First-principles data

formula, symmetry, case, method, remark, result
4H-SiC, P63mc, "Li substituting for Si (Li_{Si}), polytype 4H, quasicubic silicon site, charge-neutral with 3 unpaired electrons, 1×10^20 defects per cm³", r2SCAN + T-matrix and Boltzmann transport, this method missed its lab check; leaves out scattering by the defect's spin or reorientation; the change in the bonds probably reaches beyond the atoms calculated, mean phonon-defect scattering rate (2 THz) 0.64 ns⁻¹; mean phonon-defect scattering rate (3 THz) 3.4 ns⁻¹; mean phonon-defect scattering rate (4 THz) 12 ns⁻¹; mean phonon-defect scattering rate (6 THz) 110 ns⁻¹; mean phonon-defect scattering rate (8 THz) 170 ns⁻¹; mean phonon-defect scattering rate (12 THz) 110 ns⁻¹
zinc blende AlSb, -, "Ge substituting for Sb (Ge_{Sb}), charge -1, defect conc. 1E20 cm-3, w/o free-carrier scattering", HSE06 (partly with r2SCAN force constants) + T-matrix and Boltzmann transport, the same calculation in r2SCAN missed its lab check on dopants that give free carriers; the defect's scattering is probably a little low, mean phonon-defect scattering rate (0.5 THz) 0.011 ns⁻¹; mean phonon-defect scattering rate (1 THz) 0.21 ns⁻¹; mean phonon-defect scattering rate (1.5 THz) 1.6 ns⁻¹; mean phonon-defect scattering rate (2 THz) 6.9 ns⁻¹; mean phonon-defect scattering rate (3 THz) 20 ns⁻¹
zinc blende GaAs, F-43m, "Si substituting for As (Si_{As}), charge -1, defect conc. 1E20 cm-3, w/o free-carrier scattering", r2SCAN + T-matrix and Boltzmann transport, this method missed its lab check on dopants that give free carriers; the defect's scattering is probably a little low, mean phonon-defect scattering rate (0.5 THz) 0.0056 ns⁻¹; mean phonon-defect scattering rate (1 THz) 0.10 ns⁻¹; mean phonon-defect scattering rate (1.5 THz) 0.71 ns⁻¹; mean phonon-defect scattering rate (2 THz) 5.9 ns⁻¹; mean phonon-defect scattering rate (3 THz) 19 ns⁻¹; mean phonon-defect scattering rate (4 THz) 5.2 ns⁻¹
zinc blende InAs, F-43m, "F substituting for As (F_{As}), defect charge +2, F in a relaxed off-site position, scattering by free carriers excluded, 1e20 defects per cm³", HSE06 (partly with r2SCAN force constants) + T-matrix and Boltzmann transport, the same calculation in r2SCAN missed its lab check on dopants that give free carriers; the defect's scattering is probably a little low, mean phonon-defect scattering rate (0.5 THz) 0.75 ns⁻¹; mean phonon-defect scattering rate (1 THz) 31 ns⁻¹; mean phonon-defect scattering rate (1.5 THz) 78 ns⁻¹; mean phonon-defect scattering rate (2 THz) 81 ns⁻¹
MgO, Fm-3m, "As on O's site, neutral, 1 unpaired electron, 1e20 defects/cm³", PBEsol (partly with r2SCAN force constants) + T-matrix and Boltzmann transport, the same calculation in r2SCAN missed its lab check; leaves out scattering by the defect's spin or reorientation; sensitive to a small gap between the defect's levels, mean phonon-defect scattering rate (2 THz) 3.3 ns⁻¹; mean phonon-defect scattering rate (3 THz) 24 ns⁻¹; mean phonon-defect scattering rate (4 THz) 190 ns⁻¹; mean phonon-defect scattering rate (6 THz) 320 ns⁻¹; mean phonon-defect scattering rate (8 THz) 190 ns⁻¹; mean phonon-defect scattering rate (12 THz) 280 ns⁻¹
beta-Si3N4, P63/m, "interstitial H, charge +1, no free-carrier scattering, 1e20 defects/cm³", HSE06 (partly with r2SCAN force constants) + T-matrix and Boltzmann transport, the same calculation in r2SCAN missed its lab check on dopants that give free carriers; the defect's scattering is probably a little low; this method makes the pure crystal's conductivity far too high, mean phonon-defect scattering rate (2 THz) 0.071 ns⁻¹; mean phonon-defect scattering rate (3 THz) 0.45 ns⁻¹; mean phonon-defect scattering rate (4 THz) 1.4 ns⁻¹; mean phonon-defect scattering rate (6 THz) 9.3 ns⁻¹; mean phonon-defect scattering rate (8 THz) 15 ns⁻¹; mean phonon-defect scattering rate (12 THz) 36 ns⁻¹
ZnInGaO4, R3m, "Sb on Ga's site, ordered model, neutral, 1e20 defects/cm³", HSE06 (partly with r2SCAN force constants) + T-matrix and Boltzmann transport, "the same calculation in r2SCAN missed its lab check; the real, disordered material conducts heat much less well", mean phonon-defect scattering rate (0.5 THz) 0.064 ns⁻¹; mean phonon-defect scattering rate (1 THz) 2.2 ns⁻¹; mean phonon-defect scattering rate (1.5 THz) 130 ns⁻¹; mean phonon-defect scattering rate (2 THz) 56 ns⁻¹; mean phonon-defect scattering rate (3 THz) 59 ns⁻¹; mean phonon-defect scattering rate (4 THz) 64 ns⁻¹
wurtzite GaN, P63mc, "interstitial O atom (O_{i}), charge state +1, 1 unpaired electron, free-carrier scattering neglected, defect concentration 1 × 10²⁰ cm⁻³", r2SCAN + T-matrix and Boltzmann transport, this method missed its lab check on dopants that give free carriers; the defect's scattering is probably a little low; leaves out scattering by the defect's spin or reorientation, mean phonon-defect scattering rate (1 THz) 0.052 ns⁻¹; mean phonon-defect scattering rate (1.5 THz) 0.31 ns⁻¹; mean phonon-defect scattering rate (2 THz) 1.3 ns⁻¹; mean phonon-defect scattering rate (3 THz) 18 ns⁻¹; mean phonon-defect scattering rate (4 THz) 84 ns⁻¹; mean phonon-defect scattering rate (6 THz) 44 ns⁻¹
beta-Ga2O3, -, "B substituting for Ga (B_{Ga}), neutral, B off-center at the tetrahedral Ga site, defect concentration 1 × 10²⁰ cm⁻³", PBEsol (partly with r2SCAN force constants) + T-matrix and Boltzmann transport, the same calculation in r2SCAN missed its lab check; the longest shear waves are probably too slow, mean phonon-defect scattering rate (1 THz) 0.44 ns⁻¹
cubic diamond (C), -, "substitutional Ca dopant (Ca_{C}), charge -2, defect conc. 1E20 cm-3, w/o free-carrier scattering", PBEsol (partly with r2SCAN force constants) + T-matrix and Boltzmann transport, "the same calculation in r2SCAN missed its lab check on dopants that give free carriers; from a small supercell, whose images affect the defect strongly", mean phonon-defect scattering rate (4 THz) 1500 ns⁻¹; mean phonon-defect scattering rate (6 THz) 23 ns⁻¹; mean phonon-defect scattering rate (8 THz) 27 ns⁻¹; mean phonon-defect scattering rate (12 THz) 77 ns⁻¹; mean phonon-defect scattering rate (16 THz) 170 ns⁻¹; mean phonon-defect scattering rate (24 THz) 130 ns⁻¹
α-Al2O3, -, "As substituting for O (As_{O}), charge state +5, off-site As (interstitial–vacancy-like), free-carrier scattering neglected, defect concentration 1×10²⁰ cm⁻³", HSE06 (partly with r2SCAN force constants) + T-matrix and Boltzmann transport, "the same calculation in r2SCAN missed its lab check on dopants that give free carriers; the defect's scattering is probably a little low; rough, as an atom is too loosely held to be harmonic", mean phonon-defect scattering rate (2 THz) 12 ns⁻¹; mean phonon-defect scattering rate (3 THz) 290 ns⁻¹; mean phonon-defect scattering rate (4 THz) 200 ns⁻¹; mean phonon-defect scattering rate (6 THz) 350 ns⁻¹; mean phonon-defect scattering rate (8 THz) 350 ns⁻¹; mean phonon-defect scattering rate (12 THz) 320 ns⁻¹
wurtzite AlN, -, "Au substituting for Al (Au_{Al}), charge -2, defect conc. 1E20 cm-3, w/o free-carrier scattering", PBEsol (partly with r2SCAN force constants) + T-matrix and Boltzmann transport, "the same calculation in r2SCAN missed its lab check on dopants that give free carriers; the defect's scattering is probably a little low; from a small supercell, whose images affect the defect strongly; rough, as an atom is too loosely held to be harmonic", mean phonon-defect scattering rate (2 THz) 320 ns⁻¹; mean phonon-defect scattering rate (3 THz) 19 ns⁻¹; mean phonon-defect scattering rate (4 THz) 24 ns⁻¹; mean phonon-defect scattering rate (6 THz) 110 ns⁻¹; mean phonon-defect scattering rate (8 THz) 160 ns⁻¹; mean phonon-defect scattering rate (12 THz) 160 ns⁻¹
monoclinic HfO2, -, "Ca substituting for Hf (Ca_{Hf}), charge -2, defect conc. 1E20 cm-3, w/o free-carrier scattering", PBEsol (partly with r2SCAN force constants) + T-matrix and Boltzmann transport, the same calculation in r2SCAN missed its lab check on dopants that give free carriers; the defect's scattering is probably a little low; the host's anharmonic force constants fit less well than usual, mean phonon-defect scattering rate (1.5 THz) 2.2 ns⁻¹; mean phonon-defect scattering rate (2 THz) 6.3 ns⁻¹; mean phonon-defect scattering rate (3 THz) 29 ns⁻¹; mean phonon-defect scattering rate (4 THz) 65 ns⁻¹; mean phonon-defect scattering rate (6 THz) 87 ns⁻¹; mean phonon-defect scattering rate (8 THz) 84 ns⁻¹
zinc blende InP, -, "Cu substituting for In (Cu_{In}), charge -2, defect conc. 1E20 cm-3, w/o free-carrier scattering", HSE06 (partly with r2SCAN force constants) + T-matrix and Boltzmann transport, the same calculation in r2SCAN missed its lab check on dopants that give free carriers; the defect's scattering is probably a little low; the change in the bonds probably reaches beyond the atoms calculated, mean phonon-defect scattering rate (0.5 THz) 0.019 ns⁻¹; mean phonon-defect scattering rate (1 THz) 0.41 ns⁻¹; mean phonon-defect scattering rate (1.5 THz) 3.1 ns⁻¹; mean phonon-defect scattering rate (2 THz) 21 ns⁻¹; mean phonon-defect scattering rate (3 THz) 16 ns⁻¹
diamond cubic Si, Fd-3m, "Br on Si's site, charge +1, no free-carrier scattering, 1e20 defects/cm³", r2SCAN + T-matrix and Boltzmann transport, "this method missed its lab check on dopants that give free carriers; rough, as its electronic state depends on the k-points", mean phonon-defect scattering rate (1 THz) 0.58 ns⁻¹; mean phonon-defect scattering rate (1.5 THz) 5.6 ns⁻¹; mean phonon-defect scattering rate (2 THz) 360 ns⁻¹; mean phonon-defect scattering rate (3 THz) 70 ns⁻¹; mean phonon-defect scattering rate (4 THz) 160 ns⁻¹; mean phonon-defect scattering rate (6 THz) 110 ns⁻¹
zinc blende AlP, F-43m, "F substituting for P (F_{P}), 1×10²⁰ cm⁻³ neutral defects, fluorine relaxed off-site into a vacancy–interstitial-like configuration", PBEsol (partly with r2SCAN force constants) + T-matrix and Boltzmann transport, the same calculation in r2SCAN missed its lab check, mean phonon-defect scattering rate (1 THz) 0.48 ns⁻¹; mean phonon-defect scattering rate (1.5 THz) 3.7 ns⁻¹; mean phonon-defect scattering rate (2 THz) 30 ns⁻¹; mean phonon-defect scattering rate (3 THz) 96 ns⁻¹; mean phonon-defect scattering rate (4 THz) 92 ns⁻¹; mean phonon-defect scattering rate (6 THz) 170 ns⁻¹
zinc-blende BP, F-43m, "Sn on P's site, charge -1, no free-carrier scattering, 1e20 defects/cm³", PBEsol (partly with r2SCAN force constants) + T-matrix and Boltzmann transport, the same calculation in r2SCAN missed its lab check on dopants that give free carriers, mean phonon-defect scattering rate (1.5 THz) 0.40 ns⁻¹; mean phonon-defect scattering rate (2 THz) 1.6 ns⁻¹; mean phonon-defect scattering rate (3 THz) 21 ns⁻¹; mean phonon-defect scattering rate (4 THz) 450 ns⁻¹; mean phonon-defect scattering rate (6 THz) 73 ns⁻¹; mean phonon-defect scattering rate (8 THz) 85 ns⁻¹
rutile SnO2, -, "Ti substituting for Sn (Ti_{Sn}), charge q = 0, n_def = 1×10²⁰ cm⁻³", r2SCAN + T-matrix and Boltzmann transport, this method missed its lab check, mean phonon-defect scattering rate (1.5 THz) 0.34 ns⁻¹; mean phonon-defect scattering rate (2 THz) 1.0 ns⁻¹; mean phonon-defect scattering rate (3 THz) 7.2 ns⁻¹; mean phonon-defect scattering rate (4 THz) 14 ns⁻¹; mean phonon-defect scattering rate (6 THz) 41 ns⁻¹; mean phonon-defect scattering rate (8 THz) 81 ns⁻¹
bixbyite In2O3, Ia-3, "vacancy on In's site, C2-symmetric In site, charge -3, no free-carrier scattering, 1e20 defects/cm³", r2SCAN + T-matrix and Boltzmann transport, this method missed its lab check on dopants that give free carriers; the defect's scattering is probably a little low; the change in the bonds probably reaches beyond the atoms calculated; a lower structure may have been missed; this charge state may not be the stable one, mean phonon-defect scattering rate (0.5 THz) 0.15 ns⁻¹; mean phonon-defect scattering rate (1 THz) 2.3 ns⁻¹; mean phonon-defect scattering rate (1.5 THz) 12 ns⁻¹; mean phonon-defect scattering rate (2 THz) 37 ns⁻¹; mean phonon-defect scattering rate (3 THz) 94 ns⁻¹; mean phonon-defect scattering rate (4 THz) 110 ns⁻¹
zinc blende GeSi, -, "B substituting for Ge (B_{Ge}), ordered approximant, net defect charge -1 e, 1×10²⁶ defects/m³, e-ph scattering omitted", r2SCAN + T-matrix and Boltzmann transport, "this method missed its lab check on dopants that give free carriers; the real, disordered material conducts heat much less well", mean phonon-defect scattering rate (0.5 THz) 0.0079 ns⁻¹; mean phonon-defect scattering rate (1 THz) 0.13 ns⁻¹; mean phonon-defect scattering rate (1.5 THz) 0.68 ns⁻¹; mean phonon-defect scattering rate (2 THz) 2.5 ns⁻¹; mean phonon-defect scattering rate (3 THz) 26 ns⁻¹; mean phonon-defect scattering rate (4 THz) 83 ns⁻¹
wurtzite ZnO, -, "Be substituting for Zn (Be_{Zn}), charge q = 0, n_def = 1×10²⁰ cm⁻³", r2SCAN + T-matrix and Boltzmann transport, this method missed its lab check, mean phonon-defect scattering rate (1.5 THz) 2.1 ns⁻¹; mean phonon-defect scattering rate (2 THz) 5.2 ns⁻¹; mean phonon-defect scattering rate (3 THz) 29 ns⁻¹; mean phonon-defect scattering rate (4 THz) 44 ns⁻¹
zinc blende AlAs, F-43m, "Sb substituting for As (Sb_{As}), charge q = 0, n_def = 1×10²⁰ cm⁻³", HSE06 (partly with r2SCAN force constants) + T-matrix and Boltzmann transport, the same calculation in r2SCAN missed its lab check, mean phonon-defect scattering rate (0.5 THz) 0.0076 ns⁻¹; mean phonon-defect scattering rate (1 THz) 0.16 ns⁻¹; mean phonon-defect scattering rate (1.5 THz) 1.4 ns⁻¹; mean phonon-defect scattering rate (2 THz) 14 ns⁻¹; mean phonon-defect scattering rate (3 THz) 47 ns⁻¹; mean phonon-defect scattering rate (4 THz) 31 ns⁻¹